DFT results

compound  space group  system  theory  result
CsBaP  #129  element: Ba  r²SCAN+rVV10, harmonic  r2SCAN+vdW frequency of the lowest optical mode at Γ (imaginary modes shown as negative) 26 cm-1; highest optical phonon frequency at the Gamma point calculated with r2SCAN without LO/TO splitting 207 cm-1; r2SCAN minimum phonon frequency ω_min over cell-doubling modes (< 0 if imaginary) -5 cm-1; maximum phonon frequency (r2SCAN) 232 cm-1
KLaTe2  #164  element: K  r²SCAN+rVV10, harmonic  r2SCAN+vdW frequency of the lowest optical mode at Γ (imaginary modes shown as negative) 78 cm-1; highest optical phonon frequency at the Gamma point calculated with r2SCAN without LO/TO splitting 158 cm-1; r2SCAN minimum phonon frequency ω_min over cell-doubling modes (< 0 if imaginary) 25 cm-1; most negative vibrational frequency with the r2SCAN meta-GGA (0 if all frequencies are real) 0 cm-1; maximum phonon frequency (r2SCAN) 167 cm-1; avg. phonon freq. (DFT, r2SCAN) 94 cm-1